Calculated properties

At the r²SCAN+rVV10 level, UOBr3 (C2/m) shows an electron density-of-states effective mass of 17 m0, a N$_c$ at room temperature of 1.7e+21 cm⁻³, an energy offset of the next same-spin conduction band of 0.25 eV, a hole effective mass of 14 m0, a density-of-states mass m$_d$* for holes of 11 m0 and an effective density of states in the valence band at room temperature of 8.8e+20 cm⁻³. According to r²SCAN, trigonal BaTmPuO$_6$ (P-31c) has an electron density-of-states effective mass of 14 m0, a N$_c$ at room temperature of 1.2e+21 cm⁻³, an energy offset of the next same-spin conduction band of 0.00 eV, an energy of the opposite-spin conduction band minimum above the CBM of 0.16 eV, a hole effective mass of 3.9 m0 and a density-of-states mass m$_d$* for holes of 2.5 m0. At the r²SCAN level, LiNdBe2H8 (P-3) shows an electron density-of-states effective mass of 1.6 m0, a N$_c$ at room temperature of 5e+19 cm⁻³, an energy offset of the second conduction band from the first of 0.00 eV, a hole effective mass of 1.0 m0, a density-of-states mass m$_d$* for holes of 3.8 m0 and an effective density of states in the valence band at room temperature of 1.9e+20 cm⁻³. At the r²SCAN+rVV10 level, monoclinic Sr$_2$PaScAs$_4$ (P2/m) shows an electron density-of-states effective mass of 0.58 m0, a N$_c$ at room temperature of 1.1e+19 cm⁻³, an energy offset of the second conduction band from the first of 0.00 eV, a hole effective mass of 0.56 m0, a density-of-states mass m$_d$* for holes of 1.3 m0 and an effective density of states in the valence band at room temperature of 3.7e+19 cm⁻³. At the r²SCAN+rVV10 level, orthorhombic Rb$_2$PtTeS (Imm2) shows an electron density-of-states effective mass of 2.3 m0, a N$_c$ at room temperature of 8.8e+19 cm⁻³, an energy offset of the second conduction band from the first of 1.92 eV, a hole effective mass of 1.1 m0, a density-of-states mass m$_d$* for holes of 3.5 m0 and an effective density of states in the valence band at room temperature of 1.7e+20 cm⁻³. According to r²SCAN, Li3Tb3ZrS8 (R-3m) has an electron density-of-states effective mass of 0.63 m0, a N$_c$ at room temperature of 1.3e+19 cm⁻³, an energy offset of the second conduction band from the first of 0.12 eV, a hole effective mass of 1.1 m0, a density-of-states mass m$_d$* for holes of 3.2 m0 and an effective density of states in the valence band at room temperature of 1.4e+20 cm⁻³. According to r²SCAN, tetragonal Rb$_2$Pd$_4$U$_6$S$_{17}$ (P4/mnc) has an electron density-of-states effective mass of 3.0 m0, a N$_c$ at room temperature of 1.3e+20 cm⁻³, an energy offset of the next same-spin conduction band of 0.00 eV, an energy of the opposite-spin conduction band minimum above the CBM of 0.38 eV, a hole effective mass of 3.0 m0 and a density-of-states mass m$_d$* for holes of 1.5 m0. According to r²SCAN+U, monoclinic LaBiZnFeO$_6$ (Pc) has an electron density-of-states effective mass of 2.6 m0, a N$_c$ at room temperature of 1e+20 cm⁻³, an energy offset of the next same-spin conduction band of 0.21 eV, a hole effective mass of 4.4 m0, a density-of-states mass m$_d$* for holes of 7.0 m0 and an effective density of states in the valence band at room temperature of 4.6e+20 cm⁻³. At the r²SCAN level, orthorhombic LiBi$_3$O$_4$Cl$_2$ (Amm2) shows an electron density-of-states effective mass of 0.71 m0, a N$_c$ at room temperature of 1.5e+19 cm⁻³, an energy offset of the second conduction band from the first of 0.73 eV, a hole effective mass of 2.0 m0, a density-of-states mass m$_d$* for holes of 3.5 m0 and an effective density of states in the valence band at room temperature of 1.6e+20 cm⁻³. According to r²SCAN+rVV10, Na2AgGdBr6 (C2) has an electron density-of-states effective mass of 31 m0, a N$_c$ at room temperature of 4.4e+21 cm⁻³, an energy offset of the next same-spin conduction band of 0.04 eV, an energy of the opposite-spin conduction band minimum above the CBM of 0.97 eV, a hole effective mass of 3.0 m0 and a density-of-states mass m$_d$* for holes of 3.5 m0. At the r²SCAN level, monoclinic Ba$_8$PtSi$_2$O$_{14}$ (C2/m) shows an electron density-of-states effective mass of 8.0 m0, a N$_c$ at room temperature of 5.7e+20 cm⁻³, an energy offset of the second conduction band from the first of 0.45 eV, a hole effective mass of 12 m0, a density-of-states mass m$_d$* for holes of 11 m0 and an effective density of states in the valence band at room temperature of 8.8e+20 cm⁻³. According to r²SCAN+rVV10, monoclinic Rb$_2$DyAcSe$_4$ (P2/m) has an electron density-of-states effective mass of 0.85 m0, a N$_c$ at room temperature of 2e+19 cm⁻³, an energy offset of the second conduction band from the first of 0.07 eV, a hole effective mass of 0.93 m0, a density-of-states mass m$_d$* for holes of 1.2 m0 and an effective density of states in the valence band at room temperature of 3.5e+19 cm⁻³. At the r²SCAN level, RbLi2Ga2(BO3)3 (P2/c) shows an electron density-of-states effective mass of 0.52 m0, a N$_c$ at room temperature of 9.5e+18 cm⁻³, an energy offset of the second conduction band from the first of 0.78 eV, a hole effective mass of 21 m0, a density-of-states mass m$_d$* for holes of 19 m0 and an effective density of states in the valence band at room temperature of 2.1e+21 cm⁻³. At the r²SCAN+U level, monoclinic MgMnV$_2$O$_6$ (Cm) shows an electron density-of-states effective mass of 8.7 m0, a N$_c$ at room temperature of 6.4e+20 cm⁻³, an energy offset of the next same-spin conduction band of 0.07 eV, a hole effective mass of 5.5 m0, a density-of-states mass m$_d$* for holes of 12 m0 and an effective density of states in the valence band at room temperature of 9.8e+20 cm⁻³. According to r²SCAN, triclinic SiP$_2$O$_7$ (P-1) has an electron density-of-states effective mass of 0.52 m0, a N$_c$ at room temperature of 9.4e+18 cm⁻³, an energy offset of the second conduction band from the first of 1.94 eV, a hole effective mass of 6.1 m0, a density-of-states mass m$_d$* for holes of 8.8 m0 and an effective density of states in the valence band at room temperature of 6.5e+20 cm⁻³. According to r²SCAN+rVV10, monoclinic Cs$_2$CdH$_2$Br$_6$ (C2/m) has an electron density-of-states effective mass of 0.39 m0, a N$_c$ at room temperature of 6.2e+18 cm⁻³, an energy offset of the second conduction band from the first of 0.96 eV, a hole effective mass of 1.4 m0, a density-of-states mass m$_d$* for holes of 2.9 m0 and an effective density of states in the valence band at room temperature of 1.2e+20 cm⁻³. According to r²SCAN, tetragonal CuAuAl$_2$Se$_4$ (I-42m) has an electron density-of-states effective mass of 0.13 m0, a N$_c$ at room temperature of 1.2e+18 cm⁻³, an energy offset of the second conduction band from the first of 1.45 eV, a hole effective mass of 0.85 m0, a density-of-states mass m$_d$* for holes of 1.6 m0 and an effective density of states in the valence band at room temperature of 4.9e+19 cm⁻³. According to r²SCAN, triclinic Na$_2$Mo$_2$O$_7$ (P-1) has an electron density-of-states effective mass of 8.0 m0, a N$_c$ at room temperature of 5.7e+20 cm⁻³, an energy offset of the second conduction band from the first of 0.01 eV, a hole effective mass of 9.6 m0, a density-of-states mass m$_d$* for holes of 12 m0 and an effective density of states in the valence band at room temperature of 1.1e+21 cm⁻³. At the r²SCAN+U+rVV10 level, Mo2OCl8 (C2/m) shows an electron density-of-states effective mass of 3.5 m0, a N$_c$ at room temperature of 1.6e+20 cm⁻³, an energy offset of the next same-spin conduction band of 0.07 eV, an energy of the opposite-spin conduction band minimum above the CBM of 0.88 eV, a hole effective mass of 2.9 m0 and a density-of-states mass m$_d$* for holes of 1.7 m0. According to r²SCAN, orthorhombic AgZnPS$_4$ (Pna2$_1$) has an electron density-of-states effective mass of 1.8 m0, a N$_c$ at room temperature of 6.2e+19 cm⁻³, an energy offset of the second conduction band from the first of 0.05 eV, a hole effective mass of 1.2 m0, a density-of-states mass m$_d$* for holes of 1.2 m0 and an effective density of states in the valence band at room temperature of 3.4e+19 cm⁻³. At the r²SCAN+rVV10 level, rhombohedral Na$_4$LiAt$_5$ (R-3m) shows an electron density-of-states effective mass of 0.21 m0, a N$_c$ at room temperature of 2.4e+18 cm⁻³, an energy offset of the second conduction band from the first of 0.82 eV, a hole effective mass of 1.8 m0, a density-of-states mass m$_d$* for holes of 5.0 m0 and an effective density of states in the valence band at room temperature of 2.8e+20 cm⁻³. According to r²SCAN, Ca8PtN4 (F-43m) has an electron density-of-states effective mass of 8.5 m0, a N$_c$ at room temperature of 6.2e+20 cm⁻³, an energy offset of the second conduction band from the first of 0.00 eV, a hole effective mass of 0.83 m0, a density-of-states mass m$_d$* for holes of 0.66 m0 and an effective density of states in the valence band at room temperature of 1.3e+19 cm⁻³. At the r²SCAN level, SrBiO2F (P21/m) shows an electron density-of-states effective mass of 2.6 m0, a N$_c$ at room temperature of 1.1e+20 cm⁻³, an energy offset of the second conduction band from the first of 0.11 eV, a hole effective mass of 1.4 m0, a density-of-states mass m$_d$* for holes of 1.7 m0 and an effective density of states in the valence band at room temperature of 5.5e+19 cm⁻³. At the r²SCAN level, rhombohedral Sm$_3$TbO$_6$ (R-3) shows an electron density-of-states effective mass of 0.47 m0, a N$_c$ at room temperature of 8.1e+18 cm⁻³, an energy offset of the second conduction band from the first of 0.57 eV, a hole effective mass of 5.6 m0, a density-of-states mass m$_d$* for holes of 11 m0 and an effective density of states in the valence band at room temperature of 9.2e+20 cm⁻³. At the r²SCAN level, monoclinic SrMgF$_4$ (P2$_1$) shows an electron density-of-states effective mass of 0.55 m0, a N$_c$ at room temperature of 1e+19 cm⁻³, an energy offset of the second conduction band from the first of 0.37 eV, a hole effective mass of 10 m0, a density-of-states mass m$_d$* for holes of 11 m0 and an effective density of states in the valence band at room temperature of 9.1e+20 cm⁻³. At the r²SCAN+rVV10 level, monoclinic C$_9$H$_8$Br$_2$O$_3$ (P2$_1$) shows an electron density-of-states effective mass of 4.5 m0, a N$_c$ at room temperature of 2.4e+20 cm⁻³, an energy offset of the second conduction band from the first of 0.42 eV, a hole effective mass of 4.2 m0, a density-of-states mass m$_d$* for holes of 4.2 m0 and an effective density of states in the valence band at room temperature of 2.2e+20 cm⁻³. At the r²SCAN level, In3Al13S21 (Cm) shows an electron density-of-states effective mass of 2.9 m0, a N$_c$ at room temperature of 1.2e+20 cm⁻³, an energy offset of the second conduction band from the first of 0.01 eV, a hole effective mass of 4.4 m0, a density-of-states mass m$_d$* for holes of 4.4 m0 and an effective density of states in the valence band at room temperature of 2.3e+20 cm⁻³. According to r²SCAN+rVV10, orthorhombic Na$_3$TlAt$_4$ (Cmmm) has an electron density-of-states effective mass of 0.54 m0, a N$_c$ at room temperature of 1e+19 cm⁻³, an energy offset of the second conduction band from the first of 0.35 eV, a hole effective mass of 1.2 m0, a density-of-states mass m$_d$* for holes of 4.2 m0 and an effective density of states in the valence band at room temperature of 2.2e+20 cm⁻³. At the r²SCAN+rVV10 level, monoclinic K$_2$LaBiTe$_4$ (P2/m) shows an electron density-of-states effective mass of 0.52 m0, a N$_c$ at room temperature of 9.4e+18 cm⁻³, an energy offset of the second conduction band from the first of 0.60 eV, a hole effective mass of 0.92 m0, a density-of-states mass m$_d$* for holes of 1.2 m0 and an effective density of states in the valence band at room temperature of 3.5e+19 cm⁻³. According to r²SCAN, orthorhombic YBe$_2$B$_4$O$_8$(BO$_3$) (Pna2$_1$) has an electron density-of-states effective mass of 1.2 m0, a N$_c$ at room temperature of 3.3e+19 cm⁻³, an energy offset of the second conduction band from the first of 0.00 eV, a hole effective mass of 8.1 m0, a density-of-states mass m$_d$* for holes of 11 m0 and an effective density of states in the valence band at room temperature of 8.8e+20 cm⁻³. According to r²SCAN, monoclinic K$_3$Tm(PO$_4$)$_2$ (P2$_1$/m) has an electron density-of-states effective mass of 0.53 m0, a N$_c$ at room temperature of 9.6e+18 cm⁻³, an energy offset of the second conduction band from the first of 0.57 eV, a hole effective mass of 9.9 m0, a density-of-states mass m$_d$* for holes of 16 m0 and an effective density of states in the valence band at room temperature of 1.6e+21 cm⁻³. According to r²SCAN, tetragonal KLiMnSe$_2$ (I-4m2) has an electron density-of-states effective mass of 1.5 m0, a N$_c$ at room temperature of 4.6e+19 cm⁻³, an energy offset of the next same-spin conduction band of 0.10 eV, a hole effective mass of 1.0 m0, a density-of-states mass m$_d$* for holes of 1.1 m0 and an effective density of states in the valence band at room temperature of 2.7e+19 cm⁻³.